Computed values

With HSE06+D3(BJ), we obtain for BiYO₂I₂ in P4mm (+1% (001) biaxial strain) a calculated smallest direct gap of 3.075 eV, an energy relative to the unstrained cell of 2.113 meV/atom and a mean in-plane stress, positive in tension of 1.462 GPa. With PBEsol, we obtain for Ga₂MnS₃O in P1 a volume of 19.0 Å³ per atom. Calculations on GaB₄P₄Sb in I-4 with HSE06 yield a calculated smallest direct gap of 2.379 eV. With HSE06, we obtain for KHSe in R3m a calculated smallest direct gap of 3.704 eV, a hole mass (harmonic mean over directions) of 0.923 m_e, a shear modulus (Hill average) of 5.01 GPa, a Young's modulus (Hill average) of 13.30 GPa, an elastic constant C11 of 22.29 GPa and an elastic constant C12 of 13.33 GPa. Calculations on ordered Ga₀.₅Al₀.₅As in C2/m with r2SCAN yield an energy of formation of -0.32 eV per atom. With PBEsol, we obtain for SrPdGa in P-6m2 (remark: doubtful) a mean Fermi velocity of 5.259 10⁵ m/s. With optB88-vdW, we obtain for the potassium calcium fluoride K₃Ca₂F₇ in I4/mmm a volume of 18.0 Å³ per atom. With PBEsol, we obtain for the gold copper silicide Au₄CuSi in P4/mmm an energy of formation of 0.04 eV per atom. Calculations on the cadmium lead selenide Cd₃PbSe₄ in Pmmm with HSE06 yield a calculated band gap of 0.00 eV. Calculations on the magnesium selenide MgSe₂ in R-3m (+3.6% equibiaxial strain in (0001), other strain components zero) with PBEsol (remark: without LO-TO splitting) yield a top optical phonon of 262 cm⁻¹. Calculations on Sc₄AsSe₃ in Cmmm (+2% (001) biaxial strain) with PBEsol yield a density of states within about 0.2 eV of the Fermi level of 0.470 states/eV per atom, an energy relative to the unstrained cell of 7.530 meV/atom and a mean in-plane stress, positive in tension of 3.025 GPa. Calculations on V₂Hf₂CN₃ in Cmmm with HISS yield a volume of 10.4 Å³ per atom. With PBEsol, we obtain for Nb2Mo2VCr3C4 in I4mm a bulk modulus of 284 GPa. With HSE06, we obtain for Ti3Mo2Pt in P4/mmm (at 2 GPa) a volume of 15.4 Å³ per atom. Calculations on ordered In₀.₂Ga₀.₂Al₀.₆N in R3m (+3% equibiaxial strain in (0001), other strain components zero) with PBEsol yield a calculated smallest direct gap of 1.219 eV. With r2SCAN, we obtain for the sodium bismuth hafnium oxide NaBiHf₂O₆ in R3 a lattice constant a of 5.699 Å, a lattice constant c of 14.30 Å, a density of 8.486 g/cm³, a mean distance to the nearest neighbour of 2.110 Å, a shortest distance from Na to its first shell of neighbours of 2.467 Å and a longest distance from Na to its first shell of neighbours of 2.587 Å. With HSE06, we obtain for ordered Sr₀.₇₅Ca₀.₂₅Cl₂ in I4/mmm a calculated smallest direct gap of 6.471 eV. Calculations on the beryllium cadmium zinc selenide BeCd₂ZnSe₄ in R3m with PBEsol (remark: without LO-TO splitting) yield a top optical phonon of 523 cm⁻¹. With PBEsol+DMFT, we obtain for RuGeSi in P-62m a calculated band gap of 0.00 eV. With HSE06+D3(BJ), we obtain for BiInS3 in Cmc21 a volume of 25.6 Å³ per atom. With r2SCAN, we obtain for CsNaI2 in P4/nmm a lowest optical phonon at the zone centre (negative if imaginary) of 17.76 cm⁻¹. With HSE06, we obtain for TaNS in C2/m a density of 6.215 g/cm³, a mean distance to the nearest neighbour of 2.052 Å, a lattice constant a of 12.77 Å, a lattice constant b of 3.875 Å, a lattice constant c of 9.832 Å and a β of the conventional cell of 94.15 °. Calculations on ScGeS in P4/nmm (on the lattice of YGeS) with HISS yield a calculated band gap of 0.00 eV. Calculations on WOBr₂I₂ in C2/m with r2SCAN+rVV10 (remark: without LO-TO splitting) yield a top optical phonon of 489 cm⁻¹.